Calculated properties

Calculations on tetragonal (P4mm) KNbO3(001) sandwiched between short-circuited Ir(001) electrodes (16 cation planes thick, ending in NbO2 below and KO above, fcc Ir strained to fit the film, abrupt single-domain model, polarized toward the top interface, reached by spontaneous reversal from the opposite polarity, planes counted from the interface that the polarization points away from) with r²SCAN+rVV10 (remark: not checked against measurements) yield an average cation Bader charge in cation layer 13 of 2.85 e, an average cation Bader charge in cation layer 14 of 0.83 e, an average cation Bader charge in cation layer 15 of 2.80 e and an average cation Bader charge in cation layer 16 of 0.78 e. Calculations on Ge_i in amorphous TiO2 (Fermi level at mid-gap) with r²SCAN+rVV10 on r²SCAN geometries (remark: not checked against measurements; a learned potential made the glass) yield a lowest-energy charge state of 4 e. Calculations on an isolated Ni adatom at the B-type step (triangular microfacet) on Zr(0001) with transition-state theory on RPBE with PBEsol's prefactor (remark: the same calculation in r2SCAN+rVV10 missed its lab check on barriers; the adatom is metastable, as it's lower once it enters or rearranges the surface; the program warned about an electronic state; the slab's magnetism may be an artefact; only a scale, as the barrier is under 3 kT) yield a rate constant k(400 °C) per path for terrace hops of 1.8e+11 s⁻¹. With DFT (PBEsol), we obtain for the band of the symmetric C-H stretch of CH3 bonded to N (one mode per cell) at the reacting site after the step O-H* + (O)2Hf(NEtMe)2* → (O)3Hf(NEtMe)* + HNEtMe (earlier: Hf(NEtMe)4 binds at O-H and loses NEtMe as HNEtMe, then the grafted group loses NEtMe as HNEtMe to another O-H) on OH-terminated amorphous SiO2 (4.1 OH nm⁻²) (1.5 nm² cell) (remark: not checked against measurements; one small patch, and a learned potential made the glass; the product may have lower forms; rough, from few k-points) an IR intensity per cell summed over both in-plane directions of 27 km/mol. Calculations on the reaction Al(C2H5)2(acac)* → Al(C2H5)2* + acac* on Al/Cu-terminated η2-CuAl(001) (axes b < c < a) (acac: acetylacetonate) with RPBE//rev-vdW-DF2 (remark: this method puts whole depositions too far uphill) yield a reaction energy E_rxn, non-interacting separate adsorbates of 0.32 eV. With DFT-LDA, we obtain for a (100) superlattice of anatase TiO2 and SiO2 (3 and 1 cation planes in turn, stress-free, space group Pmma, the ideal anatase cell's axes) (remark: the same calculation in PBEsol on the r2SCAN+rVV10 structure missed its lab check) a clamped-ion permittivity ε∞,a of 5.94, an ε^∞_bb of 6.13 and a c-axis electronic dielectric constant of 5.63. Calculations on the reaction La-O + H2 → La-H + H-O of one molecule with one La-O bond in La2Si2O7 glass (at one 2.53 Å bond picked as typical, with the attacked La bonded to 8 O, and the leaving O to 4 La at angles of 93°, 103° and 111° to the bond) with r²SCAN on r²SCAN+rVV10 geometries (remark: barely checked against measurements; a learned potential made the glass; other bonds change too; probably about 0.2 eV too low, to judge by coupled cluster on molecules; the search is unsure in glasses with a metal; counted from a lower form of the glass) yield a TS energy (relative to the isolated molecule and bare glass) of 2.20 eV. Calculations on the reaction Si-O + CH3OH → Si-OCH3 + H-O of one molecule with one Si-O bond in Si27C18O45H54 model of porous organosilicate glass (SiCOH) with two methyls for every three silicon atoms (at one 1.64 Å bond picked for a low transition state, with the attacked Si bonded to 3 O and 1 C, and the leaving O to 2 Si at an angle of 128° to the bond, in the product) with r²SCAN+rVV10 (remark: the glass is a bond-switching model) yield a QTAIM charge of the attacked Si center of 3.14 e, a leaving O Bader charge of -1.50 e, an AIM charge on the oxygen atom from the reactant molecule of -1.39 e and a Bader charge on the transferred H atom of 0.67 e. With r²SCAN+rVV10, we obtain for the reaction Se-Se + CH3OH → Se-OCH3 + H-Se of one molecule with one Se-Se bond in GeSe2 glass (at one 2.38 Å bond picked for a low transition state, with the attacked Se bonded to 1 Ge and 1 Se, and the leaving Se to 1 Ge and 1 Se at an angle of 96° to the bond, before the molecule comes) (remark: a learned potential made the glass) a QTAIM charge of the attacked Se center of -0.24 e and a leaving Se Bader charge of -0.28 e. With hybrid DFT (HSE06), we obtain for V_As-Sn_Ga in zinc-blende GaAs [F-43m] (charge +1, spin 1/2, about Cs symmetry, nucleus: As with 3 Ga at 2.44 to 2.46 Å and 1 Sn at 2.73 Å, 5.99 Å from the atom with the most spin) (remark: this charge is never the stable one; the isotropic part lacks core polarization; in a test radical the isotropic part was over 25% off the all-electron value) an arsenic-75 hyperfine tensor eigenvalue with the smallest absolute value of 232 MHz, a ⁷⁵As A-tensor principal value (second largest in magnitude) of 235 MHz and a largest-magnitude principal value of the ⁷⁵As hyperfine tensor of 308 MHz. With HSE06 on r²SCAN geometries, we obtain for an In atom (bonded to 5 O; 3.58 Å from the defect) at interstitial H (charge -1; as H on metal; nearest metals Zn at 1.6 Å, Ga at 1.7 Å, Ga at 3.5 Å, In at 3.5 Å and In at 3.6 Å) in amorphous InGaZnO_x (In/Ga/Zn molar ratio 1/1/2) (remark: such values missed their lab check, which had only other elements; a learned potential made the glass; usually not the lowest form at this charge) a ¹¹⁵In NMR quadrupolar coupling parameter C_Q of 212 MHz. Calculations on an F atom (bonded to Si, and to Zr of the surface; one of 2 alike) of intact adsorbed SiF4 on hydroxylated (-111) surface of monoclinic ZrO2 with 4.5 bridging OH groups per nm² (coverage 0.75 per nm²) with r²SCAN ΔSCF on r²SCAN+rVV10 geometries (remark: its lab check passed, but had no case like this; a bond of the surface opens) yield a F 1s binding energy (referenced to the vacuum level of the adsorbate-free surface, calibrated to one measured line) of 690.16 eV. With r²SCAN+rVV10, we obtain for tetragonal (P4mm) PbZr0.5Ti0.5O3(001) sandwiched between short-circuited Cr(001) electrodes (17 cation planes thick, ending in (Zr,Ti)O2, ordered alloy, bcc Cr strained to fit the film, abrupt single-domain model) (remark: not checked against measurements) an out-of-plane lattice strain in the center of the film relative to bulk under the same in-plane strain of -0.3 % and an avg. out-of-plane polar cation–anion offset (bulk) of 0.42 Å. With r²SCAN+rVV10, we obtain for a C atom (bonded to H and 2 C, and to 3 Ru of the surface; one of 2 alike) of intact adsorbed NiCp2 on pristine Ru(0001) (coverage 0.99 per nm²) (remark: partly dissociated, with a bond stretched by over 18%) a d_C-H of 1.12 Å, a smallest bond length d(C–C) of 1.45 Å, a length of the longest carbon–carbon bond of 1.47 Å, a minimum C–Ru bond distance to the substrate of 2.35 Å, a largest C(adsorbate)–Ru(surface) bond distance of 2.55 Å and a height relative to the topmost heavy atom of the surface before adsorption of 1.9 Å. Calculations on Si–Br bond scission in SiH3-Br by F⁻(aq) (3 further explicit waters, etchant at 1 mol/L, associative path) with r²SCAN-D4/SMD//B3LYP-D4 (remark: this method missed its lab check; no saddle was found, so a constrained structure stands in for it) yield a ΔG_TS2 relative to the free reactants (Si-Br breaking, T = 25 °C) of -32.8 kJ/mol. Calculations on AlN (wurtzite), Y content 8.33% of cation sites ((0001) film at +3% biaxial strain, one quasi-random Al44Y4N48 cell, uniform polarization reversal through the layered hexagonal structure) with HSE06 on r²SCAN+rVV10 geometries (remark: not checked against measurements) yield a polarization switching barrier of 204.5 meV per formula unit. Calculations on a Si atom (bonded to 4 O at 1.58 to 1.81 Å; 3.9 Å from the defect's centre; 3.0 Å into the amorphous SiO2 from the interface) at an O vacancy (charge +1; spin moment 1 μB; 4.6 Å into the amorphous SiO2 from the interface) in a stack of SiO2 layer on the 4H-SiC(1-100) surface with PBEsol ΔSCF on HSE06 geometries (remark: atoms' shifts narrowly missed their lab check; one small model of the interface; the mean of any spin-split line; atoms move off their sites; the frozen core made Si's shifts 12% too large in test molecules; includes this model's interface dipole; not converged with the cell's size) yield a ΔEB(Si 2p) relative to the mean EB inside the 4H-SiC without the defect of 3.31 eV. With harmonic transition-state theory on RPBE//rev-vdW-DF2, we obtain for the loss of one H atom from adsorbed Ir(CH2CHCH2) to the Ir(111) surface, leaving Ir(CH2CCH2)* and H*, at a nitrogen precoverage of 5.8 atoms per nm² (1.03 nm² cell) (remark: the barrier may be too low, as DFT didn't follow the whole path; DFT didn't follow the whole path) a log10(kf/s⁻¹) at 200 °C of 0.7, a log10(kf/s⁻¹) at 300 °C of 3.0, a log10(kf/s⁻¹) at 400 °C of 4.7 and a log10(k_rev/s⁻¹) at 300 °C, per site at unit coverages of 9.5. With DFT (PBEsol), we obtain for the band of the symmetric N-C stretch of CH3 bonded to N (one mode per cell) at the reacting site after the step Ge-H* + SiMe3(NMe2) → Ge-NMe2* + SiHMe3 on dimerized Ge(100) slab (2×1 reconstruction, one terminal H per dimer atom) (1.3 nm² cell) (remark: the product may have lower forms) an average length of the stretching bonds of 1.448 Å. With HSE06 on r²SCAN geometries, we obtain for an O atom (bonded to 3 In; 3.55 Å from the defect) at an O vacancy holding one H (charge -1; as H on metal; the missing O was bonded to 3 In; nearest metals In at 1.7 Å, In at 1.9 Å, In at 2.2 Å, In at 3.3 Å and In at 3.7 Å) in amorphous In-Zn oxide (In:Zn = 2:1) (remark: such values missed their lab check; a learned potential made the glass; it may ionize in a larger cell; metals trap two of the electrons, and in HSE06 such forms are almost never as stable as charge +1) a ¹⁷O quadrupolar coupling constant C_Q of 5.47 MHz. With DFT (PBEsol), we obtain for an ordered alloy with N on 1 of 16 Si sites in Si [Fd-3m] (neutral Si15N cell of symmetry R3m, in tension along [111], other stresses relaxed) (remark: the cell distorts with no load, and only one orientation of that was followed) a true stress at 1% elongation of 1.15 GPa, a true stress at 2.5% elongation of 3.07 GPa, a true stress at 5% elongation of 6.25 GPa, a true stress at 7.5% elongation of 9.24 GPa, a true stress at 10% elongation of 11.9 GPa and a true stress at 12.5% elongation of 14.1 GPa. With RPBE-D3(0) on r²SCAN+rVV10 geometries, we obtain for one S atom on free-standing monolayer 1H-MoS2 with two S vacancies, one in each face and as close as they can be (remark: r2SCAN+rVV10 missed the one such barrier measured; bonds of the sheet break open; only between two bound sites, not for getting free; assumes that the spin changes freely; leaving the opening costs more; changing places with one of the sheet's atoms may be far easier; partly strain, at r2SCAN+rVV10's lattice constant) a penetration barrier through the sheet from the landing site of 2.73 eV. Calculations on V_N-Sc_Al in wurtzite AlN (charge -2, spin 1/2, about C1 symmetry, nucleus: Al with 3 N at 1.95 to 1.98 Å, 2.77 Å from the atom with the most spin) with hybrid DFT (HSE06) (remark: the isotropic part lacks core polarization) yield a ²⁷Al Fermi contact coupling A_iso of 331 MHz and an axial part b of the aluminum-27 hyperfine interaction (A∥ = A_iso + 2b) of 18.3 MHz. With optB88-vdW//rev-vdW-DF2, we obtain for the loss of one H atom from adsorbed (CH3)3CNH2 to the Mo(110) surface, leaving (CH3)3CNH* and H*, at an iodine precoverage of 5.3 atoms per nm² (1.12 nm² cell) (remark: the same calculation in rev-vdW-DF2 missed its lab check on clean surfaces' barriers; the layer rearranges into a higher form than its reference, and a lower one may exist) an activation energy (Ea) relative to the adsorbed reactant state of 1.03 eV and a transition-state destabilisation relative to the clean surface, both energies referenced to the gas (positive = less stable) of 0.89 eV. Calculations on CoCl2 adsorbed on Si-terminated CoSi2(111) precovered with 9.0 Cl per nm² (1.12 nm² cell) with optB88-vdW//rev-vdW-DF2 (remark: the same calculation in rev-vdW-DF2 missed its lab check on clean surfaces; the surface itself rearranges; the layer rearranges into a higher form than its reference, and a lower one may exist; an adsorbed state may be short-lived; may include a further rebuilding of the surface) yield an adsorption energy ΔE_ads (exothermic negative) of -1.07 eV and a change in adsorption energy relative to the clean surface (positive = weaker binding) of 2.30 eV. Calculations on a free-standing 1.14 nm thick (001) film of TaP [I41md] (8 atomic layers, unlike faces with the top one Ta-terminated, with 9 H atoms/nm² adsorbed in an ordered layer on the top face, 300 K, current along the more conductive in-plane <100> axis, by projection on atomic spheres) with DFT (r2SCAN) yield a layer-resolved ballistic conductance fraction (layer 6 from the top, P plane) of 1.9 %, a layer-resolved ballistic conductance fraction (layer 7 from the top, Ta plane) of 12.0 % and a layer-resolved ballistic conductance fraction (layer 8 from the top, P plane) of 6.5 %. Calculations on the adsorbed product of the step O-H* + ZnEt2 → O-ZnEt* + C2H6 on α-Al2O3(0001) chlorinated to 5.1 terminal Cl and 5.1 bridging OH per nm² (coverage 0.73 per nm²) with r²SCAN on r²SCAN+rVV10 geometries (remark: the product may have lower forms) yield a ΔVL on adsorption with respect to the adsorbate-free substrate of -0.23 eV. With DFT (r2SCAN), we obtain for an O atom (bonded to 1 In and 2 Zn; 3.20 Å from the defect) at an O vacancy (charge 0; the missing O was bonded to 1 In and 3 Zn; nearest metals Zn at 1.8 Å, Zn at 1.9 Å, In at 2.2 Å, Zn at 2.8 Å and Zn at 3.4 Å) in amorphous In-Zn-O with In:Zn = 1:3 (remark: such values missed their lab check; a learned potential made the glass) a ¹⁷O quadrupolar coupling constant C_Q of 4.42 MHz and an EFG tensor asymmetry of 0.08. With ωB97X-D3(BJ), we obtain for the gas-phase protolysis WOCl4 + CH3CH(CH3)OH → WO(CH3CH(CH3)O)Cl3 + HCl a r(W–O) for the bond formed in the first product of 1.83 Å, a MBO(W–O) for the new bond in the first product of 1.23, a Hirshfeld charge q(W) in the first product of 0.72 e, a length of the newly formed H–Cl bond in the second product of 1.28 Å and a H–Cl Mayer bond order in the second product (new bond) of 0.99. With PBE0-D3(BJ)/SMD//B3LYP-D4, we obtain for the formation of H2SO4 and SiH2(OH)(OPH2) from S(O)2(OH)(OOH) and SiH2(OH)(PH2) in aqueous solution (undissociated molecules at 1 mol/L in pure water, no explicit solvent) (remark: checked against only a few measurements) a Gibbs free energy of reaction at 25 °C of -398.9 kJ/mol. Calculations on the gas-phase reaction Mo(N(CH3)2)4 + Si(NH2)4 → Mo(N(CH3)2)3(NH2) + Si(NH2)3(N(CH3)2) (second reactant: a molecular model of an amino group; surface modeled: silicon nitride) with r²SCAN-D4//ωB97X-D3(BJ) (remark: not checked against measurements) yield a H(products) − H(reactants) at 298 K of 26.2 kJ/mol. Calculations on a Zn atom (bonded to 4 O; 3.74 Å from the defect) at interstitial H (charge -1; as a hydroxyl; nearest metals Ga at 2.3 Å, Zn at 2.5 Å, In at 2.6 Å, In at 2.8 Å and Zn at 2.8 Å) in amorphous In-Ga-Zn oxide (In:Ga:Zn = 3:1:2) with DFT (r2SCAN) (remark: such values missed their lab check; a learned potential made the glass; it may ionize in a larger cell; metals trap two of the electrons, and in HSE06 such forms are almost never as stable as charge +1; the sign means little, as η is near 1) yield a C_Q(⁶⁷Zn) of 22.3 MHz and an EFG tensor asymmetry of 0.99.